With RPBE, we obtain for a single Mo adatom on the W(110) surface alloy with 25 at.% Pd in the outermost layer (remark: the same calculation in r2SCAN+rVV10 missed its lab check on metal adatoms; the added element's arrangement is assumed) an adsorption energy from the free atom (negative if bound) of -4.926 eV.

With RPBE, we obtain for a rhodium adatom on tantalum (110) (remark: the same calculation in r2SCAN+rVV10 missed its lab check on metal adatoms) an adsorption energy from the free atom (negative if bound) of -6.173 eV.

Calculations on an isolated Ti adatom on the bare TiC(100) surface with RPBE (remark: the same calculation in r2SCAN+rVV10 missed its lab check on metal adatoms) yield an adsorption energy from the free atom (negative if bound) of -3.561 eV.

Calculations on a single Ru adatom on the Co(0001) surface alloy with 25 at.% W in the outermost layer with RPBE (remark: the same calculation in r2SCAN+rVV10 missed its lab check on metal adatoms; functionals disagree on its spin; the added element's arrangement is assumed) yield an adsorption energy from the free atom (negative if bound) of -4.726 eV.

Calculations on a copper adatom on palladium (110) with RPBE (remark: the same calculation in r2SCAN+rVV10 missed its lab check on metal adatoms; the slab's magnetism may be an artefact) yield an adsorption energy from the free atom (negative if bound) of -2.991 eV.

With RPBE, we obtain for a single Ru adatom on Rh(110) (remark: the same calculation in r2SCAN+rVV10 missed its lab check on metal adatoms; functionals disagree on its spin) an adsorption energy from the free atom (negative if bound) of -4.821 eV.

With PBEsol, we obtain for a ruthenium adatom on copper (100) (remark: the same calculation in r2SCAN+rVV10 missed its lab check on metal adatoms) an adsorption energy from the free atom (negative if bound) of -4.521 eV.

With rev-vdW-DF2, we obtain for a single B adatom on 1L-MoS2 (remark: not checked against measurements; the adatom is metastable, as it's lower once it enters or rearranges the surface) an adsorption energy from the free atom (negative if bound) of -2.736 eV.